Simulation summary

According to WC, Hg3PI3 in Pm (on the lattice of Hg3AsI3) has an electron effective mass of 0.09 m₀.